rhombohedral Y₂MgTe₄ (R-3m)
functional: r2SCAN+D3(BJ)
theoretical band-gap energy: 1.55 eV

monoclinic Pd₃Ir₂ (C2/m)
functional: HSEsol
theoretical band-gap energy: 0.00 eV

monoclinic ThLi₂Rb₂O₄ (C2/m)
functional: HSE06
theoretical band-gap energy: 4.99 eV

rhombohedral WNa₃O₃F₃ (R3)
functional: GW (G₀W₀@PBE)
theoretical band-gap energy: 7.76 eV